| Formula | Symmetry | System | Method | Calculated smallest direct gap [eV] |
|---|---|---|---|---|
| Zr2SSe3 | Pmn21 | sheet, 2 layers | HSE06+D3 | 1.258 |
| CsPb2Cl5 | Immm | (100) surface, 10.8 Å film | r2SCAN meta-GGA | 3.778 |
| CdZn4S3Te2 | Imm2 | (010) surface, 8.1 Å film | DFT-LDA | 1.080 |
| Ga3AlP3As | Pmm2 | (100) surface, 9.7 Å film | HSE06 hybrid DFT | 2.033 |